First-principles data

| compound | system | theory | remark | domain-wall motion barrier without the defect, for the same wall area [eV] |
|---|---|---|---|---|
| Ta_Hf + N_O defect complex at the 180° domain wall on (100) in orthorhombic Pca2₁ HfO2 | with the tetragonal pattern reversed and the polar layers in register, charge 0, defect at (0, 0, 0) and (0.25, -0.25, 0.25) of the non-polar parent's cell, 3-fold O site, one defect per 51 Å² of wall, wall moving with oxygen crossing the cation plane | HSE06 on r2SCAN+rVV10 geometries | not checked against measurements | 0.097 |
| Ge_Ga at the 180° (21-30) domain wall in wurtzite GaN | an IDB* with a kink every 2½ cells, whose step moves those kinks, charge +1, one defect per 87 Å² of wall | LDA on r2SCAN+rVV10 geometries | not checked against measurements | 1.146 |
| paired La_Zr and V_O at the 180° DW on (010) in o-ZrO2 (Pca2_1) | with the tetragonal pattern kept and the polar layers in register, charge +1, defect at (0, 0, 0) and (0.25, -0.25, -0.25) of the non-polar parent's cell, 3-fold O site, one defect per 54 Å² of wall, wall moving with oxygen staying in its cation tetrahedron | r2SCAN on r2SCAN+rVV10 geometries | not checked against measurements | 0.056 |